Computed values

[DFT (r2SCAN)] m-zirconia, Mo in an interstitial position (remark: the spin is unsure; a lower state may be missing): number of singly occupied orbitals in the -2 charge state = 0.0, μ_Mo in the PAW sphere at defect charge state q = -1 = 0.91 μ_B
[r2SCAN+rVV10] rhombohedral bismuth telluride, Ta atom occupying a Bi lattice site (remark: the spin is unsure): number of singly occupied orbitals in the +2 charge state = 0.0, number of singly occupied orbitals in the +1 charge state = 1, number of singly occupied orbitals in the 0 charge state = 2, μ_Ta in the PAW sphere at defect charge state q = +1 = 0.67 μ_B, μ_Ta in the PAW sphere at defect charge state q = 0 = 1.16 μ_B
[DFT (r2SCAN)] InAlP2 (P-4m2, #115), Ta atom occupying an Al lattice site (remark: the spin is unsure): number of singly occupied orbitals in the +2 charge state = 0.0, number of singly occupied orbitals in the +1 charge state = 1, number of singly occupied orbitals in the 0 charge state = 2, μ_Ta in the PAW sphere at defect charge state q = +1 = 0.61 μ_B, μ_Ta in the PAW sphere at defect charge state q = 0 = 1.11 μ_B
[DFT (r2SCAN)] MgZnO2 (Pmc21, #26), Ta in an interstitial position, chemically ordered alloy (remark: the spin is unsure; a lower state may be missing): number of singly occupied orbitals in the +5 charge state = 0.0, number of singly occupied orbitals in the +4 charge state = 1, number of singly occupied orbitals in the +3 charge state = 0.0, number of singly occupied orbitals in the +1 charge state = 0.0
[DFT (r2SCAN)] HfZrO4 (HZO) (Cmmm, #65), Pt atom occupying a Zr lattice site (remark: the spin is unsure): number of singly occupied orbitals in the +2 charge state = 2, number of singly occupied orbitals in the +1 charge state = 1, number of singly occupied orbitals in the 0 charge state = 0.0, number of singly occupied orbitals in the -1 charge state = 1, number of singly occupied orbitals in the -4 charge state = 0.0, μ_Pt in the PAW sphere at defect charge state q = +2 = 0.62 μ_B
[DFT (r2SCAN)] Ga7AlAs8 (F-43m, #216), Nb atom occupying an Al lattice site, chemically ordered alloy (remark: the spin is unsure): number of singly occupied orbitals in the +2 charge state = 0.0, number of singly occupied orbitals in the +1 charge state = 1, number of singly occupied orbitals in the 0 charge state = 2, μ_Nb in the PAW sphere at defect charge state q = +1 = 0.73 μ_B, μ_Nb in the PAW sphere at defect charge state q = 0 = 1.31 μ_B
[DFT (r2SCAN)] ScAl7N8 (Cm), Nb on Al's site, an ordered alloy, on the 2a site with 4 N neighbours at a mean 1.91 Å (remark: the spin is unsure): number of singly occupied orbitals in the +2 charge state = 0.0, number of singly occupied orbitals in the +1 charge state = 1, number of singly occupied orbitals in the 0 charge state = 2, number of singly occupied orbitals in the -1 charge state = 1, number of singly occupied orbitals in the -2 charge state = 0.0, μ_Nb in the PAW sphere at defect charge state q = +1 = 0.71 μ_B
[DFT (r2SCAN)] Al8SbAs7 (F-43m), Cu on Al's site, an ordered alloy, on the 16e site with 3 As + 1 Sb neighbours at a mean 2.49 Å (remark: the spin is unsure): number of singly occupied orbitals in the 0 charge state = 2, number of singly occupied orbitals in the -1 charge state = 1, number of singly occupied orbitals in the -2 charge state = 0.0
[r2SCAN+rVV10] Al2SbAs (P-4m2, #115), Ta atom occupying an Al lattice site, chemically ordered alloy (remark: the spin is unsure): number of singly occupied orbitals in the +2 charge state = 0.0, number of singly occupied orbitals in the +1 charge state = 1, number of singly occupied orbitals in the 0 charge state = 2, μ_Ta in the PAW sphere at defect charge state q = +1 = 0.67 μ_B, μ_Ta in the PAW sphere at defect charge state q = 0 = 1.23 μ_B
[DFT (r2SCAN)] YAl3N4 (Cm, #8), Re atom occupying an Al lattice site, alloy with ordered site occupancy, 2a crystallographic site with 4 adjacent nitrogen atoms, 1.96 Å away on average (remark: the spin is unsure): number of singly occupied orbitals in the -2 charge state = 0.0, μ_Re in the PAW sphere at defect charge state q = +3 = 0.61 μ_B, μ_Re in the PAW sphere at defect charge state q = +2 = 1.24 μ_B, μ_Re in the PAW sphere at defect charge state q = +1 = 0.75 μ_B, μ_Re in the PAW sphere at defect charge state q = 0 = 1.36 μ_B, μ_Re in the PAW sphere at defect charge state q = -1 = 0.69 μ_B
[DFT (r2SCAN)] Zn4SeS3 (P-43m, #215), Bi atom occupying a Zn lattice site, chemically ordered alloy: number of singly occupied orbitals in the +1 charge state = 0.0, number of singly occupied orbitals in the 0 charge state = 1, number of singly occupied orbitals in the -1 charge state = 0.0
[DFT (r2SCAN)] luzonite-type Ga3AlAs4, Pt atom occupying an Al lattice site, chemically ordered alloy (remark: the spin is unsure): number of singly occupied orbitals in the +2 charge state = 1, number of singly occupied orbitals in the -2 charge state = 1, μ_Pt in the PAW sphere at defect charge state q = +2 = 0.23 μ_B, μ_Pt in the PAW sphere at defect charge state q = -2 = 0.34 μ_B
[r2SCAN+rVV10] alpha-molybdenum trioxide, Au atom occupying a Mo lattice site (remark: the spin is unsure): number of singly occupied orbitals in the +1 charge state = 2, number of singly occupied orbitals in the 0 charge state = 1, number of singly occupied orbitals in the -1 charge state = 0.0, number of singly occupied orbitals in the -3 charge state = 0.0, number of singly occupied orbitals in the -4 charge state = 1, number of singly occupied orbitals in the -5 charge state = 0.0
[r2SCAN+rVV10] GaAlSb2 (P-4m2), Rh on Al's site, an ordered alloy (remark: the spin is unsure; a lower state may be missing): number of singly occupied orbitals in the +1 charge state = 1, μ_Rh in the PAW sphere at defect charge state q = +1 = 0.37 μ_B
[r2SCAN+rVV10] Mg3CdTe4 (P-43m, #215), O in an interstitial position, chemically ordered alloy (remark: the spin is unsure; a lower state may be missing): number of singly occupied orbitals in the +1 charge state = 1, number of singly occupied orbitals in the 0 charge state = 0.0, number of singly occupied orbitals in the -2 charge state = 0.0, μ_O in the PAW sphere at defect charge state q = +1 = 0.06 μ_B
[DFT (r2SCAN)] zinc-blende boron phosphide, Ir atom occupying a B lattice site (remark: the spin is unsure): number of singly occupied orbitals in the +2 charge state = 0.0, number of singly occupied orbitals in the +1 charge state = 1, number of singly occupied orbitals in the 0 charge state = 0.0, number of singly occupied orbitals in the -1 charge state = 1, μ_Ir in the PAW sphere at defect charge state q = +1 = 0.30 μ_B, μ_Ir in the PAW sphere at defect charge state q = -1 = 0.27 μ_B
[r2SCAN+rVV10] AlSb (aluminum antimonide), Ca atom occupying an Al lattice site: number of singly occupied orbitals in the +1 charge state = 0.0, number of singly occupied orbitals in the 0 charge state = 1, number of singly occupied orbitals in the -1 charge state = 0.0, μ_Ca in the PAW sphere at defect charge state q = 0 = 0.03 μ_B
[DFT (r2SCAN)] Si2CN4 (silicon carbodiimide nitride) (Aea2, #41), Mo in an interstitial position (remark: the spin is unsure; a lower state may be missing): number of singly occupied orbitals in the +3 charge state = 3, number of singly occupied orbitals in the +2 charge state = 0.0, number of singly occupied orbitals in the +1 charge state = 1, number of singly occupied orbitals in the 0 charge state = 0.0, number of singly occupied orbitals in the -1 charge state = 1, number of singly occupied orbitals in the -2 charge state = 2
[DFT (r2SCAN)] InN (indium nitride), Pt atom occupying an In lattice site (remark: the spin is unsure; a lower state may be missing): number of singly occupied orbitals in the +3 charge state = 0.0, number of singly occupied orbitals in the +2 charge state = 1, μ_Pt in the PAW sphere at defect charge state q = +2 = 0.40 μ_B
[DFT (r2SCAN)] MgZn7Se8 (F-43m, #216), As atom occupying a Zn lattice site, ordered alloy, Wyckoff position 4b, coordinated by 4 Se at an average distance of 2.47 Å: number of singly occupied orbitals in the +2 charge state = 1, number of singly occupied orbitals in the +1 charge state = 0.0, number of singly occupied orbitals in the 0 charge state = 1, number of singly occupied orbitals in the -1 charge state = 0.0, μ_As in the PAW sphere at defect charge state q = +2 = 0.07 μ_B, μ_As in the PAW sphere at defect charge state q = 0 = 0.35 μ_B
[DFT (r2SCAN)] GaAl3P4 (P-43m), Pt on Ga's site, an ordered alloy (remark: the spin is unsure): number of singly occupied orbitals in the +2 charge state = 1, number of singly occupied orbitals in the -2 charge state = 1, μ_Pt in the PAW sphere at defect charge state q = +2 = 0.25 μ_B, μ_Pt in the PAW sphere at defect charge state q = -2 = 0.35 μ_B
[DFT (r2SCAN)] Al7BN8 (Cm, #8), Mo in an interstitial position, chemically ordered alloy (remark: the spin is unsure; a lower state may be missing): number of singly occupied orbitals in the +5 charge state = 1, number of singly occupied orbitals in the +3 charge state = 1, number of singly occupied orbitals in the +2 charge state = 2, number of singly occupied orbitals in the +1 charge state = 1, number of singly occupied orbitals in the 0 charge state = 0.0, number of singly occupied orbitals in the -1 charge state = 1
[DFT (r2SCAN)] Ga3AlP4 (P-43m, #215), Rh atom occupying a Ga lattice site, chemically ordered alloy (remark: the spin is unsure): number of singly occupied orbitals in the +2 charge state = 0.0, number of singly occupied orbitals in the -2 charge state = 2, μ_Rh in the PAW sphere at defect charge state q = -2 = 0.92 μ_B
[DFT (r2SCAN)] ferroelectric lithium tantalate, Ba atom occupying a Li lattice site: number of singly occupied orbitals in the +1 charge state = 0.0, number of singly occupied orbitals in the 0 charge state = 1
[r2SCAN+rVV10] rock-salt lead sulfide, N in an interstitial position (remark: the spin is unsure; a lower state may be missing): number of singly occupied orbitals in the 0 charge state = 1, number of singly occupied orbitals in the -1 charge state = 0.0, μ_N in the PAW sphere at defect charge state q = 0 = 0.23 μ_B